According to HSE06 hybrid DFT, the complex formed by an O dopant on a N site and a S dopant on a N site in aluminium nitride (charge +1, spin 1/2, about C1 symmetry, nucleus: S with 4 Al at 2.21 to 2.28 Å, part of the defect, 2.28 Å from the atom with the most spin) (remark: this charge is never the stable one; the isotropic part lacks core polarization) has a ³³S HFC tensor principal component (smallest in magnitude) of -0.72 MHz, a ³³S HFC tensor principal component (intermediate in magnitude) of -0.83 MHz and a ³³S principal hyperfine coupling constant of largest magnitude of -0.86 MHz.